formula, symmetry, case, functional, remark, result
amorphous SiOCN with 11 at.% H (Si40O40N18C10H14 model), -, "reaction Si-N + HCl → Si-Cl + H-N of one molecule with one Si-N bond, at one 1.75 Å bond picked for a low product, with the attacked Si bonded to 2 O and 2 N, and the leaving N to 3 Si at angles of 125° and 126° to the bond", PBE0-D3(BJ) on r2SCAN+rVV10 geometries, "barely checked against measurements; the glass is a bond-switching model; probably about 0.2 eV too low, to judge by coupled cluster on molecules; the highest of 2 saddles", E(TS) − E(free molecule) − E(empty glass) 0.35 eV; activation energy relative to the molecule's lowest-energy state next to the bond 0.87 eV
bare RuAl (110) substrate, -, "surface Ru atom (bonded to 6 Al and 4 Ru, and to O of the adsorbate; level with the adsorbate-free surface's top heavy atom; one of 4 alike) beside reacted O2 (split into 2 × O (on Al and Ru)), coverage 1.00 per nm²", RPBE ΔSCF on r2SCAN+rVV10 geometries, "its lab check passed, but had no case like this; other products may be lower", Ru 3d5/2 chemical shift referenced to the substrate's own Ru 3d5/2 line -0.09 eV
the aqueous oxidation of the Si-Si bond of Si(OH)3-SiH2OH (a cluster model of silicon) by HO2⁻, -, "3 further explicit waters, etchant at 1 mol/L, multistep oxidation", r2SCAN-D4/SMD//B3LYP-D4, "this method missed its lab check; the change with temperature is unreliable; rough, as its top isn't a saddle", log10 of the per-bond transition state theory rate in s⁻¹ at 80 °C in 1 M etchant 8.4
a-InZnO (In:Zn = 1:5), -, "Zn atom (bonded to 4 O; 3.36 Å from the defect) at an O vacancy (charge +2; the missing O was bonded to 4 Zn; nearest metals Zn at 2.0 Å, Zn at 2.4 Å, Zn at 2.4 Å, Zn at 2.5 Å and Zn at 3.2 Å)", DFT-r2SCAN, "not checked against measurements; a learned potential made the glass; includes a lasting rearrangement of the glass; without the cell's charged background, about 0.2 eV higher per unit of positive charge; with the core hole its sign may differ", Zn 1s XPS binding energy shift (initial-state approximation) referenced to the mean of all Zn sites in the defect-free film -0.07 eV; initial-state Zn 1s core-level shift (CLS) from the same atom's binding energy in the pristine structure 0.01 eV
"fluorinated bixbyite In2O3(111), F areal density 3.4 × 10¹⁴ cm⁻²", -, "reaction InBr* + F* + SiBr4(g) → InBr2* + SiFBr3(g) at a top In atom (originally bonded to 3 O and 3 F), 1.78 nm² cell", HSE06-D3(BJ)//r2SCAN+rVV10, not checked against measurements; a state may be metastable, ΔE_rxn for the ligand-uptake step -1.12 eV
otherwise H-terminated Ge(110), -, "reaction SbH3(g) → SbH2* + H* (dissociative adsorption) at two bonded surface atoms (bare Ge and bare Ge), 1.36 nm² cell", HSE06-D3(BJ)//r2SCAN+rVV10, r2SCAN+rVV10 missed its lab check on barriers, ΔE‡ (from the adsorbed state) 0.63 eV; relative energy of the transition state (zero = separated reactants) -0.28 eV; reverse reaction barrier 1.99 eV
reaction ZnHF(g) + e⁻ → ZnH⁺(g) + F(g) + 2e⁻, -, -, ωB97M-V//ωB97X-D3(BJ), not checked against measurements, 0 K thermochemical threshold energy 13.30 eV
V_O defect in the interface region of a-Al2O3 on a-SiO2, -, "1.2 Å into the amorphous Al2O3 from interface 2, at a site bonded to 2 Al", HISS, one site in one model; includes a wider rearrangement of the stack; not converged with the cell's size; a lower structure may be missing; the same calculation in HSE06 missed its lab check, "effective correlation energy U (negative for negative-U behavior), charge state +1 -0.78 eV"
amorphous Si3N4 with 4.3 NH2 and 4.3 NH per 100 Å² of surface, -, "HfCl4 adsorbed on a full inhibitor layer of butyltrihydroxysilane (bound by Si(nBu)(OH)3 + NH2* → SiC4H11O3* + NH3; 3.4 per nm²), less one molecule per cell,, 1.16 nm² cell, gas at 10 Pa", transition-state theory on ωB97M-V//r2SCAN+rVV10, not checked against measurements; one patch of a glass that a learned potential made; the reference layer relaxed to a lower form; the slab has a lower form; with estimated vibrations, "log₁₀ of the equilibrium fractional surface coverage of the undissociated molecule at 250 °C, reactions excluded 0.0"
"bare WC(0001), ending in W versus amorphous SiO2 with 4.1 OH per nm²", -, "initial uptake of HfCl4 with no inhibitor, precursor at 10 Pa", transition-state theory on optB88-vdW//r2SCAN+rVV10 (no better than guessing on published processes), "r2SCAN+rVV10 missed its lab check on sticking probabilities; first steps on ideal surfaces, not a film's selectivity; one patch of a glass that a learned potential made; the slab has a lower form; this approach missed its lab check on selectivity; uptake on WC(0001) may be too high", log₁₀ of the uptake-rate ratio of WC(0001) to SiO2 at 150 °C 0.0; log₁₀ of the uptake-rate ratio of WC(0001) to SiO2 at 250 °C 0.0; log₁₀ of the uptake-rate ratio of WC(0001) to SiO2 at 350 °C 0.1
amorphous SiO2 surface with an OH density of 4.1 nm⁻², -, "reaction O-H* + B2H6 → O-BH2* + BH3* + H2 (with further changes of bonds), 1.45 nm² cell", r2SCAN+rVV10, one patch of a glass that a learned potential made; other bonds change too; the slab has a lower form, product-state length of the newly formed B–O bond 1.35 Å
rhombohedral GaInZnO4, "R3m, rhombohedral", "Y incorporated on the Zn sublattice (Y_Zn), ordered model, charge +1", DFT-HSE06, its small supercell probably lowers the symmetry, d_NN(Y–O) 2.12 Å; spring constant for stretching between yttrium and the closest oxygen atom 10.2 eV/Å²; distance from Y to each of its 2nd to 4th closest O neighbours 2.13 Å; k_stretch(Y–O) for the 2nd–4th closest O atoms to Y 9.7 eV/Å²; distance between Y and its 5th closest O neighbour 2.40 Å; bond-stretching force constant k between Y and its 5th closest O atom 1.5 eV/Å²